DFT results

| compound | symmetry | system | theory | vacuum work function [eV] |
|---|---|---|---|---|
| ZrTiSn(100) | P4/nmm | 9.9 Å film | v2-sregTM | 4.00 |